We ran r2SCAN+rVV10 on FeSbTe [P21/c] and found that its elongation of the Wulff shape is 1, its flatness of the crystal's equilibrium form is 1.06, its proportion of the equilibrium particle surface occupied by the dominant facet type is 22 %, its surface energy weighted by Wulff facet area fractions is 1.23 J/m^2, its E_f of a 5 nm nanoparticle is 0.192 eV per atom and its Wulff shape sphericity Ψ is 0.93.
We ran r2SCAN on MnNb2Te6 [C2/m] and found that its ΔE_f is -0.47 eV per atom.
We ran r2SCAN on BaCaGdNbO6 [P222] (remark: the magnetic order is undecided) and found that its largest atom-resolved magnetic moment is 6.83 Bohr magnetons, its volume magnetization μ_0M is 0.56 T and its energy of the lowest non-ferromagnetic order relative to the ferromagnetic state is 0.0 meV per magnetic atom.
When orthorhombic Y2TiO5 [Pnma] is calculated with r2SCAN+rVV10, the density is 4.78 g cm⁻³, the decomposition energy (negative if stable) is -12 meV per atom and the E_coh is 7.27 eV per atom.
When Mg3Al14O24 [Cm] is calculated with r2SCAN+rVV10, the energy of the next band above the CBM at the same k-point, relative to the CBM is 2.25 eV, the closest approach in energy of the top valence band to the next lower band around the VBM is 0.30 eV, the hole effective mass in the lightest direction is 4.84 m₀, the energy separation between the VBM and the opposite-spin valence band edge is 0.00 eV and the splitting between the top two valence bands at the VBM is 0.47 eV.
When CdTi6N4 [Cmcm] is calculated with PBEsol, the average volume per atom is 11.5 Å³ per atom.
We ran r2SCAN on orthorhombic Ti3Sn and found that its minimum swap energy ΔE_swap over pairs of unlike atoms is 1.62 eV.
When the KMgBO3(100) surface [P213] is calculated with r2SCAN, the E_surf is 0.78 J/m^2.
When Na2SnBi [P4/mmm] is calculated with r2SCAN+rVV10, the calculated energy band gap is 0.00 eV.
We ran the study of a defect (r2SCAN+rVV10, against HSE06's band edges, with one trapped carrier's self-interaction removed) on substitutional N on the O site in RuC4O4 [Ibam] and found that its E_form (mid-gap Fermi level, growth conditions favoring the defect) is 1.25 eV.
When thenardite-type Cd2SiO4 is calculated with r2SCAN, the ΔE_f is -2.07 eV per atom.
We ran r2SCAN on KGe3As3 [Pnma] and found that its calculated lowest direct bandgap is 1.28 eV.
We ran r2SCAN on TiMo2 [I4/mmm] and found that its compression modulus is 203 GPa.
We ran r2SCAN on TaNbO4 [C2/m] and found that its elongation of the Wulff shape is 1.18, its flatness of the crystal's equilibrium form is 1.06, its proportion of the equilibrium particle surface occupied by the dominant facet type is 33 %, its surface energy weighted by Wulff facet area fractions is 1.076 J/m^2, its E_f of a 5 nm nanoparticle is -2.701 eV per atom and its Wulff shape sphericity Ψ is 0.90.
When Y2ZrO5 [Pnma] is calculated with r2SCAN, the compression modulus is 159 GPa.
When V5GaC2 [Immm] (temperature: 300) is calculated with Boltzmann equation in PET-MAD, on a structure that the potential relaxed and DFT didn't, the mean relative phonon linewidth at 300 K (BTE, machine-learning potential) is 0.37 %, the relative coherence contribution to the lattice thermal conductivity at 300 K (BTE, machine-learned potential) is 0.48 %, the τ_4ph⁻¹/τ_tot⁻¹ for heat-carrying phonons at T = 300 K (machine-learned potential, Boltzmann equation) is 5.6 % and the thermal-conductivity-weighted median phonon mean free path at 300 K from the BTE with a machine-learning interatomic potential is 43.3 nm.
We ran r2SCAN on hafnon (HfSiO4) and found that its self-trapping energy E_ST of a hole is 0.363 eV and its self-trapped hole level depth is 1.36 eV.
When UPdSb2 [P4/nmm] is calculated with r2SCAN+rVV10, the ΔE_f is -0.62 eV per atom.
When Y2CdGe2 [P4/mbm] is calculated with r2SCAN, the average volume per atom is 22.4 Å³ per atom.
When the (02-21) surface of ScZrMnNi3 [R3m] is calculated with r2SCAN, the E_surf is 1.96 J/m^2.
We ran r2SCAN on Al35SbAs36 [P-3m1] and found that its average volume per atom is 18.3 Å³ per atom.
When CaNiSiN [P4/nmm] is calculated with r2SCAN, the average volume per atom is 13.9 Å³ per atom.
When the TbMo2Al4(321) surface [I4/mmm] is calculated with r2SCAN, the E_surf is 1.93 J/m^2.
We ran a fit to the RPA's screening (on r2SCAN's bands) on Cs3Y3HgCd2Se9 [Cmcm] and found that its range-separation parameter μ is 1.19 Å⁻¹.